DFT results

| compound | case | functional | remark | thermodynamic transition level ε(+5/+4) relative to the valence band maximum of amorphous InGaZnO₄ [eV] |
|---|---|---|---|---|
| N on O's site near the interface of amorphous SiO2 on amorphous InGaZnO4 (model 2) | 1.5 Å into the amorphous InGaZnO4 from interface 1 | hybrid DFT (HSE06) | one site in one model; a metastable level; the glass itself may hold the carrier; the defect moves or rebonds away from this site; includes a wider rearrangement of the stack; an unsure charge correction; this method missed its lab check | 2.09 |